Calculated properties

When Ba3CaSi8 (#155) is calculated with r2SCAN, the heat of formation is -0.4 eV atom⁻¹.
We ran r2SCAN on Zn3BeTe4 (P-43m) and found that its magnetization M is 0.0 μB/atom.
When AlHf3O (#63) is calculated with PBEsol, the K0 is 158 GPa.
When AgAlTe4Zn2 (#121) is calculated with strained cells' levels (r2SCAN, without spin-orbit coupling), the hole deformation potential is 1.8 eV.
We ran r2SCAN+U on tetragonal spinel Cu2GeO4 and found that its Λ50 (r2SCAN+U phonon BTE, 300 K) is 65.3 nm and its four-phonon scattering fraction for heat-carrying modes at 300 K from the Boltzmann transport equation with r2SCAN+U is 12.0 %.
We ran r2SCAN+rVV10 on the (001) Bi2HgSn2 surface (#139) and found that its work function is 3.9 eV.
We ran r2SCAN+rVV10 on BaTe8Zr4 (#164) and found that its K0 is 28 GPa.
When BiLuTe3 (#160) is calculated with rev-vdW-DF2, the density is 7.59 g cm⁻³ and the signed distance to the hull of all other phases (positive above) is 20 meV atom⁻¹.